Calculated properties

| Formula | Symmetry | System | Theory | Remark | Result |
|---|---|---|---|---|---|
| wurtzite cadmium selenide | P6_3mc | +1.5% biaxial strain in (0001), no Poisson relaxation | SevenNet-0+D3(BJ) (machine-learned potential) | - | energy relative to the unstrained cell 4.389 meV/atom; mean in-plane stress, positive in tension 1.568 GPa |
| SrGa2TiO6 | R32 | on the lattice of SrAl2TiO6 | LAK | doubtful | hole mass (harmonic mean over directions) 1.865 m_e |